Relaxed structures from a DFT study of H2 adsorbed on Rh(211) precovered with 5.6 Cl per nm²

They can include metastable forms and reference structures, such as a clean host or a free molecule. Learned potentials proposed many of the starting structures, and made any amorphous part.

A slab (Cl6H2Rh72), relaxed in rev-vdW-DF2 with the first 36 atoms held:
80
Lattice="10.4379 0 0 -2.0876 10.227 0 0 0 25" pbc="T T F"
Rh 9.394 0.852 6
Rh 7.307 2.557 6
Rh 5.219 4.261 6
Rh 3.131 5.966 6
Rh 1.044 7.67 6
Rh -1.044 9.375 6
Rh 3.479 0 6.778
Rh 1.392 1.704 6.778
Rh -0.696 3.409 6.778
Rh 7.654 5.114 6.778
Rh 5.567 6.818 6.778
Rh 3.479 8.523 6.778
Rh 5.915 0.852 7.556
Rh 3.827 2.557 7.556
Rh 1.74 4.261 7.556
Rh -0.348 5.966 7.556
Rh 8.002 7.67 7.556
Rh 5.915 9.375 7.556
Rh 0 0 8.334
Rh 8.35 1.704 8.334
Rh 6.263 3.409 8.334
Rh 4.175 5.114 8.334
Rh 2.088 6.818 8.334
Rh 0 8.523 8.334
Rh 2.436 0.852 9.112
Rh 0.348 2.557 9.112
Rh 8.698 4.261 9.112
Rh 6.611 5.966 9.112
Rh 4.523 7.67 9.112
Rh 2.436 9.375 9.112
Rh 6.959 0 9.89
Rh 4.871 1.704 9.89
Rh 2.783 3.409 9.89
Rh 0.696 5.114 9.89
Rh -1.392 6.818 9.89
Rh 6.959 8.523 9.89
Rh 9.387 0.838 10.643
Rh 7.297 2.548 10.643
Rh 5.219 4.255 10.633
Rh 3.12 5.956 10.643
Rh 1.039 7.662 10.643
Rh -1.051 9.37 10.646
Rh 1.373 1.697 11.441
Rh 9.731 3.391 11.402
Rh 5.551 6.8 11.405
Rh 3.472 8.505 11.442
Rh 1.379 10.199 11.443
Rh 7.64 5.093 11.461
Rh 5.91 0.862 12.209
Rh 3.824 2.549 12.194
Rh 1.739 4.259 12.209
Rh -0.344 5.967 12.187
Rh 8.001 7.67 12.206
Rh 5.913 9.384 12.197
Rh 8.332 1.689 12.983
Rh 6.256 3.401 13.005
Rh 4.166 5.101 12.979
Rh 2.084 6.804 13.015
Rh 0 8.51 12.985
Rh 8.329 10.212 12.997
Rh 0.341 2.537 13.699
Rh 8.653 4.234 13.726
Rh 6.629 5.934 13.717
Rh 4.495 7.621 13.702
Rh 2.432 9.368 13.721
Rh 2.38 0.811 13.806
Rh 6.936 0.056 14.506
Rh 4.894 1.746 14.466
Rh 2.795 3.459 14.452
Rh 0.772 5.16 14.488
Rh -1.378 6.871 14.464
Rh 7.046 8.542 14.493
H -0.278 10.204 15.199
H 2.173 0.722 15.512
Cl 9.735 3.35 15.708
Cl 5.603 6.74 15.714
Cl 3.024 9.512 16.011
Cl 6.602 10.195 16.109
Cl 0.179 6.719 16.192
Cl 4.166 3.064 16.297

A slab (Cl6H2Rh72), relaxed in rev-vdW-DF2 with the first 36 atoms held:
80
Lattice="10.4379 0 0 -2.0876 10.227 0 0 0 25" pbc="T T F"
Rh 9.394 0.852 6
Rh 7.307 2.557 6
Rh 5.219 4.261 6
Rh 3.131 5.966 6
Rh 1.044 7.67 6
Rh -1.044 9.375 6
Rh 3.479 0 6.778
Rh 1.392 1.704 6.778
Rh -0.696 3.409 6.778
Rh 7.654 5.114 6.778
Rh 5.567 6.818 6.778
Rh 3.479 8.523 6.778
Rh 5.915 0.852 7.556
Rh 3.827 2.557 7.556
Rh 1.74 4.261 7.556
Rh -0.348 5.966 7.556
Rh 8.002 7.67 7.556
Rh 5.915 9.375 7.556
Rh 0 0 8.334
Rh 8.35 1.704 8.334
Rh 6.263 3.409 8.334
Rh 4.175 5.114 8.334
Rh 2.088 6.818 8.334
Rh 0 8.523 8.334
Rh 2.436 0.852 9.112
Rh 0.348 2.557 9.112
Rh 8.698 4.261 9.112
Rh 6.611 5.966 9.112
Rh 4.523 7.67 9.112
Rh 2.436 9.375 9.112
Rh 6.959 0 9.89
Rh 4.871 1.704 9.89
Rh 2.783 3.409 9.89
Rh 0.696 5.114 9.89
Rh -1.392 6.818 9.89
Rh 6.959 8.523 9.89
Rh 9.387 0.838 10.64
Rh 7.292 2.542 10.638
Rh 5.217 4.255 10.629
Rh -1.05 9.373 10.635
Rh 3.106 5.957 10.664
Rh 1.039 7.651 10.652
Rh 1.369 1.695 11.446
Rh 9.724 3.387 11.405
Rh 5.552 6.795 11.405
Rh 3.484 8.499 11.434
Rh 1.374 10.205 11.411
Rh 7.638 5.095 11.459
Rh 5.904 0.856 12.203
Rh 3.817 2.54 12.191
Rh 1.751 4.245 12.205
Rh -0.358 5.976 12.197
Rh 7.981 7.682 12.208
Rh 5.933 9.366 12.212
Rh 8.343 1.702 12.975
Rh 6.258 3.4 12.998
Rh 4.177 5.097 12.975
Rh -0.001 8.52 12.963
Rh 8.343 10.222 12.987
Rh 2.113 6.838 13.071
Rh 0.349 2.538 13.712
Rh 8.658 4.255 13.712
Rh 6.596 5.917 13.732
Rh 4.534 7.66 13.726
Rh 2.456 9.4 13.703
Rh 2.406 0.804 13.823
Rh 6.916 0.061 14.447
Rh -1.357 6.812 14.428
Rh 4.909 1.71 14.459
Rh 2.809 3.427 14.451
Rh 0.674 5.098 14.502
Rh 7.073 8.669 14.59
H 1.677 0.503 15.334
H 2.488 0.116 15.384
Cl 1.893 6.927 15.445
Cl 5.446 6.6 15.7
Cl -0.642 3.487 15.756
Cl 4.105 2.883 16.331
Cl 8.696 8.036 16.328
Cl 6.173 10.224 16.284

A slab (Cl6H2Rh72), relaxed in rev-vdW-DF2 with the first 36 atoms held:
80
Lattice="10.4379 0 0 -2.0876 10.227 0 0 0 25" pbc="T T F"
Rh 9.394 0.852 6
Rh 7.307 2.557 6
Rh 5.219 4.261 6
Rh 3.131 5.966 6
Rh 1.044 7.67 6
Rh -1.044 9.375 6
Rh 3.479 0 6.778
Rh 1.392 1.704 6.778
Rh -0.696 3.409 6.778
Rh 7.654 5.114 6.778
Rh 5.567 6.818 6.778
Rh 3.479 8.523 6.778
Rh 5.915 0.852 7.556
Rh 3.827 2.557 7.556
Rh 1.74 4.261 7.556
Rh -0.348 5.966 7.556
Rh 8.002 7.67 7.556
Rh 5.915 9.375 7.556
Rh 0 0 8.334
Rh 8.35 1.704 8.334
Rh 6.263 3.409 8.334
Rh 4.175 5.114 8.334
Rh 2.088 6.818 8.334
Rh 0 8.523 8.334
Rh 2.436 0.852 9.112
Rh 0.348 2.557 9.112
Rh 8.698 4.261 9.112
Rh 6.611 5.966 9.112
Rh 4.523 7.67 9.112
Rh 2.436 9.375 9.112
Rh 6.959 0 9.89
Rh 4.871 1.704 9.89
Rh 2.783 3.409 9.89
Rh 0.696 5.114 9.89
Rh -1.392 6.818 9.89
Rh 6.959 8.523 9.89
Rh 9.391 0.841 10.633
Rh 7.296 2.55 10.638
Rh 5.216 4.247 10.638
Rh 3.119 5.957 10.637
Rh 1.025 7.659 10.659
Rh -1.048 9.357 10.664
Rh 1.375 1.698 11.449
Rh 9.726 3.391 11.403
Rh 5.554 6.794 11.403
Rh 3.474 8.504 11.442
Rh 1.382 10.219 11.39
Rh 7.643 5.098 11.459
Rh 5.913 0.847 12.206
Rh 3.812 2.567 12.207
Rh 1.749 4.256 12.222
Rh -0.35 5.97 12.211
Rh 7.99 7.682 12.213
Rh 5.918 9.373 12.188
Rh 8.345 1.699 12.972
Rh 6.263 3.405 13.001
Rh 4.173 5.109 12.97
Rh 2.084 6.801 12.99
Rh 0.009 8.532 13.041
Rh 8.338 10.225 13.007
Rh 2.418 0.877 13.73
Rh 0.338 2.51 13.723
Rh 8.671 4.242 13.713
Rh 6.601 5.931 13.715
Rh 4.484 7.649 13.719
Rh 2.471 9.367 13.726
Rh 4.94 1.712 14.429
Rh 6.945 0.054 14.459
Rh 0.679 5.186 14.47
Rh 9.025 6.792 14.49
Rh 7.014 8.579 14.486
Rh 2.856 3.442 14.564
Cl 0.636 9.26 15.329
Cl 9.662 3.347 15.71
Cl 5.524 6.71 15.702
Cl 2.322 5.254 16.099
H -1.307 6.461 16.207
H 8.607 7.15 16.157
Cl 6.379 10.102 16.212
Cl 4.032 2.421 16.424

A slab (Cl6H2Rh72), relaxed in rev-vdW-DF2 with the first 36 atoms held:
80
Lattice="10.4379 0 0 -2.0876 10.227 0 0 0 25" pbc="T T F"
Rh 9.394 0.852 6
Rh 7.307 2.557 6
Rh 5.219 4.261 6
Rh 3.131 5.966 6
Rh 1.044 7.67 6
Rh -1.044 9.375 6
Rh 3.479 0 6.778
Rh 1.392 1.704 6.778
Rh -0.696 3.409 6.778
Rh 7.654 5.114 6.778
Rh 5.567 6.818 6.778
Rh 3.479 8.523 6.778
Rh 5.915 0.852 7.556
Rh 3.827 2.557 7.556
Rh 1.74 4.261 7.556
Rh -0.348 5.966 7.556
Rh 8.002 7.67 7.556
Rh 5.915 9.375 7.556
Rh 0 0 8.334
Rh 8.35 1.704 8.334
Rh 6.263 3.409 8.334
Rh 4.175 5.114 8.334
Rh 2.088 6.818 8.334
Rh 0 8.523 8.334
Rh 2.436 0.852 9.112
Rh 0.348 2.557 9.112
Rh 8.698 4.261 9.112
Rh 6.611 5.966 9.112
Rh 4.523 7.67 9.112
Rh 2.436 9.375 9.112
Rh 6.959 0 9.89
Rh 4.871 1.704 9.89
Rh 2.783 3.409 9.89
Rh 0.696 5.114 9.89
Rh -1.392 6.818 9.89
Rh 6.959 8.523 9.89
Rh 9.393 0.842 10.632
Rh 3.121 5.962 10.632
Rh 1.035 7.658 10.646
Rh -1.054 9.363 10.645
Rh 7.282 2.552 10.662
Rh 5.219 4.236 10.662
Rh 9.723 3.389 11.402
Rh 5.551 6.795 11.402
Rh 1.376 10.207 11.398
Rh 1.38 1.69 11.454
Rh 7.645 5.102 11.464
Rh 3.468 8.508 11.453
Rh 5.923 0.841 12.199
Rh 3.815 2.563 12.199
Rh 1.733 4.264 12.189
Rh -0.343 5.963 12.21
Rh 7.997 7.677 12.208
Rh 5.919 9.369 12.188
Rh 8.352 1.693 12.967
Rh 4.163 5.112 12.967
Rh 2.074 6.808 13.005
Rh -0.001 8.521 12.983
Rh 8.343 10.211 13.005
Rh 6.28 3.43 13.107
Rh 2.395 0.848 13.713
Rh 0.339 2.498 13.724
Rh 8.714 4.274 13.721
Rh 6.621 5.984 13.721
Rh 4.468 7.65 13.724
Rh 2.439 9.334 13.713
Rh 6.959 0.033 14.452
Rh 4.83 1.653 14.505
Rh 2.816 3.415 14.452
Rh 0.745 5.197 14.487
Rh -1.343 6.874 14.483
Rh 7.029 8.589 14.487
Cl 6.171 3.299 15.496
Cl 9.716 3.36 15.716
Cl 5.523 6.782 15.716
Cl 3.507 0.034 15.755
H 8.866 7.342 16.138
Cl 2.377 4.894 16.205
H -0.888 6.786 16.155
Cl 6.404 10.126 16.207

A slab (Cl6H2Rh72), relaxed in rev-vdW-DF2 with the first 36 atoms held:
80
Lattice="10.4379 0 0 -2.0876 10.227 0 0 0 25" pbc="T T F"
Rh 9.394 0.852 6
Rh 7.307 2.557 6
Rh 5.219 4.261 6
Rh 3.131 5.966 6
Rh 1.044 7.67 6
Rh -1.044 9.375 6
Rh 3.479 0 6.778
Rh 1.392 1.704 6.778
Rh -0.696 3.409 6.778
Rh 7.654 5.114 6.778
Rh 5.567 6.818 6.778
Rh 3.479 8.523 6.778
Rh 5.915 0.852 7.556
Rh 3.827 2.557 7.556
Rh 1.74 4.261 7.556
Rh -0.348 5.966 7.556
Rh 8.002 7.67 7.556
Rh 5.915 9.375 7.556
Rh 0 0 8.334
Rh 8.35 1.704 8.334
Rh 6.263 3.409 8.334
Rh 4.175 5.114 8.334
Rh 2.088 6.818 8.334
Rh 0 8.523 8.334
Rh 2.436 0.852 9.112
Rh 0.348 2.557 9.112
Rh 8.698 4.261 9.112
Rh 6.611 5.966 9.112
Rh 4.523 7.67 9.112
Rh 2.436 9.375 9.112
Rh 6.959 0 9.89
Rh 4.871 1.704 9.89
Rh 2.783 3.409 9.89
Rh 0.696 5.114 9.89
Rh -1.392 6.818 9.89
Rh 6.959 8.523 9.89
Rh 9.382 0.845 10.645
Rh 7.303 2.544 10.642
Rh 5.207 4.254 10.645
Rh 3.128 5.953 10.642
Rh 1.032 7.663 10.645
Rh -1.047 9.362 10.642
Rh 1.376 1.681 11.404
Rh 7.639 5.09 11.404
Rh 3.464 8.499 11.404
Rh 9.731 3.394 11.457
Rh 5.556 6.803 11.457
Rh 1.381 10.212 11.457
Rh 5.914 0.852 12.188
Rh 3.821 2.559 12.213
Rh 1.739 4.261 12.188
Rh -0.354 5.968 12.213
Rh 8.002 7.67 12.188
Rh 5.908 9.377 12.213
Rh 8.343 1.691 13.02
Rh 6.253 3.4 12.977
Rh 4.168 5.1 13.02
Rh 2.078 6.809 12.977
Rh -0.008 8.509 13.02
Rh 8.34 10.218 12.977
Rh 2.447 0.82 13.716
Rh 0.305 2.528 13.727
Rh 8.709 4.229 13.717
Rh 6.568 5.938 13.727
Rh 4.534 7.638 13.717
Rh 2.392 9.346 13.726
Rh 7.032 0.047 14.492
Rh 4.873 1.752 14.464
Rh 2.858 3.456 14.493
Rh 0.697 5.16 14.463
Rh -1.317 6.864 14.493
Rh 6.96 8.57 14.464
Cl 1.372 1.609 15.703
Cl 7.634 5.018 15.703
Cl 3.453 8.425 15.7
Cl 6.398 1.567 16.21
Cl 2.224 4.978 16.208
Cl 8.492 8.389 16.206
H 5.95 8.783 18.379
H 5.379 9.271 18.364

A slab (Cl6H2Rh72), relaxed in rev-vdW-DF2 with the first 36 atoms held:
80
Lattice="10.4379 0 0 -2.0876 10.227 0 0 0 25" pbc="T T F"
Rh 9.394 0.852 6
Rh 7.307 2.557 6
Rh 5.219 4.261 6
Rh 3.131 5.966 6
Rh 1.044 7.67 6
Rh -1.044 9.375 6
Rh 3.479 0 6.778
Rh 1.392 1.704 6.778
Rh -0.696 3.409 6.778
Rh 7.654 5.114 6.778
Rh 5.567 6.818 6.778
Rh 3.479 8.523 6.778
Rh 5.915 0.852 7.556
Rh 3.827 2.557 7.556
Rh 1.74 4.261 7.556
Rh -0.348 5.966 7.556
Rh 8.002 7.67 7.556
Rh 5.915 9.375 7.556
Rh 0 0 8.334
Rh 8.35 1.704 8.334
Rh 6.263 3.409 8.334
Rh 4.175 5.114 8.334
Rh 2.088 6.818 8.334
Rh 0 8.523 8.334
Rh 2.436 0.852 9.112
Rh 0.348 2.557 9.112
Rh 8.698 4.261 9.112
Rh 6.611 5.966 9.112
Rh 4.523 7.67 9.112
Rh 2.436 9.375 9.112
Rh 6.959 0 9.89
Rh 4.871 1.704 9.89
Rh 2.783 3.409 9.89
Rh 0.696 5.114 9.89
Rh -1.392 6.818 9.89
Rh 6.959 8.523 9.89
Rh 9.386 0.839 10.644
Rh 7.297 2.55 10.646
Rh 5.213 4.247 10.642
Rh 3.119 5.956 10.645
Rh 1.041 7.658 10.645
Rh -1.054 9.366 10.645
Rh 1.371 1.701 11.423
Rh 9.725 3.394 11.404
Rh 5.553 6.799 11.403
Rh 3.474 8.504 11.446
Rh 1.385 10.195 11.419
Rh 7.64 5.095 11.463
Rh 5.917 0.861 12.21
Rh 3.837 2.554 12.195
Rh 1.736 4.264 12.21
Rh -0.345 5.968 12.188
Rh 8.003 7.673 12.209
Rh 5.913 9.382 12.197
Rh 8.339 1.688 12.981
Rh 6.253 3.4 13.015
Rh 4.167 5.102 12.981
Rh 2.08 6.807 13.018
Rh -0.001 8.533 13.004
Rh 8.35 10.214 13.016
Rh 2.397 0.836 13.677
Rh 0.351 2.518 13.707
Rh 8.655 4.233 13.729
Rh 6.631 5.939 13.717
Rh 4.492 7.622 13.706
Rh 2.418 9.361 13.72
Rh 6.956 0.038 14.496
Rh 4.865 1.712 14.493
Rh 2.771 3.43 14.451
Rh 0.775 5.155 14.489
Rh -1.376 6.871 14.465
Rh 7.054 8.551 14.492
Cl 9.743 3.337 15.703
Cl 5.571 6.749 15.711
Cl 2.927 9.843 16.008
Cl 6.595 10.179 16.123
Cl 0.178 6.714 16.192
Cl 4.203 3.184 16.257
H 1.76 0.589 17.665
H -0.367 10.065 17.677
